Calculated properties

Task: estimate the r2SCAN meta-GGA result for LaRhGa2 (space group Cmcm).
Answer: magnetic moment 0.00 μ_B/atom

Q: What does HSE06 hybrid DFT give for Ag2Ga2TeSe3 (space group C2)?
A: The magnetic moment is 0.00 μ_B/atom.

Q: What does r2SCAN meta-GGA give for Ti2VC3 (space group P-3m1)?
A: The magnetic moment is 0.00 μ_B/atom.

Q: What does r2SCAN meta-GGA give for NaPrPb (space group P6_3/mmc) (remark: 4f moments left out)?
A: The magnetic moment is 0.00 μ_B/atom.

Q: What does DFT-LDA give for magnesium tetraboride (MgB4) (space group Pnma)?
A: The magnetic moment is 0.00 μ_B/atom.

Q: What does r2SCAN+rVV10 give for Cu3SbS3 (space group P2_12_12_1)?
A: The magnetic moment is 0.00 μ_B/atom.

Q: What does r2SCAN meta-GGA give for Sc3GaO6 (space group Ia-3)?
A: The magnetic moment is 0.00 μ_B/atom.

Q: What does rev-vdW-DF2 give for LaAsTe (space group Pnma)?
A: The magnetic moment is 0.00 μ_B/atom.

Task: estimate the r2SCAN+rVV10 result for Y6Ir5 (space group Immm).
Answer: magnetic moment 0.00 μ_B/atom

Task: estimate the r2SCAN meta-GGA result for Zn3Ga2O6 (space group R3m).
Answer: magnetic moment 0.00 μ_B/atom

Q: What does r2SCAN+U give for Y6Cu11O24 (space group P-1) (remark: the magnetic order is undecided)?
A: The magnetic moment is 0.02 μ_B/atom.

Task: estimate the r2SCAN meta-GGA result for Y3PdAl3Si2 (space group P-62m).
Answer: magnetic moment 0.00 μ_B/atom